When a Zn atom (bonded to 3 O; to 4 O without the defect; 1.82 Å from the defect) at an O vacancy with one H 2.4 Å away (charge -1; as H on metal; the missing O was bonded to 1 In and 3 Zn; the metals nearest to the vacant site are In at 1.7 Å, Zn at 1.8 Å, Zn at 2.0 Å, Zn at 2.3 Å and In at 3.3 Å) in amorphous indium-zinc oxide (1:3 In:Zn) is calculated with r²SCAN (remark: such values missed their lab check; a learned potential made the glass; it may ionize in a larger cell; metals trap two of the electrons, and in HSE06 such forms are almost never as stable as charge +1), the ⁶⁷Zn quadrupolar coupling constant C_Q is 15.4 MHz and the quadrupolar asymmetry parameter η<sub>Q</sub> is 0.55.
We ran HSE06 on r2SCAN geometries on a Zn atom (bonded to 4 O; to 3 O without the defect; 2.74 Å from the defect) at interstitial H (charge -1; as a hydroxyl; nearest metals Ga at 2.4 Å, Zn at 2.4 Å, Zn at 2.5 Å, Zn at 2.6 Å and Zn at 2.7 Å) in amorphous gallium-zinc oxide (1:2 Ga:Zn) (remark: such values missed their lab check; a learned potential made the glass; metals trap two of the electrons, and in HSE06 such forms are almost never as stable as charge +1) and found that its ⁶⁷Zn quadrupolar coupling constant C_Q is -29.2 MHz.
We ran r²SCAN on a Zn atom (bonded to 4 O; 3.87 Å from the defect) at interstitial H (charge -1; as a hydroxyl; nearest metals Zn at 2.5 Å, Zn at 2.5 Å, Zn at 2.6 Å, Zn at 2.7 Å and In at 2.9 Å) in amorphous indium-zinc oxide (1:5 In:Zn) (remark: such values missed their lab check; a learned potential made the glass; it may ionize in a larger cell; metals trap two of the electrons, and in HSE06 such forms are almost never as stable as charge +1; includes a lasting rearrangement of the glass) and found that its ⁶⁷Zn quadrupolar coupling constant C_Q is -19.6 MHz and its quadrupolar asymmetry parameter η<sub>Q</sub> is 0.70.
When a Zn atom (bonded to 4 O at 1.95 to 2.00 Å) in amorphous gallium-zinc oxide (1:5 Ga:Zn) (sample 3, generated by quenching, no defect introduced) is calculated with LAK on r2SCAN geometries (remark: such values missed their lab check; a learned potential made the glass), the ⁶⁷Zn quadrupolar coupling constant C_Q is -19.0 MHz.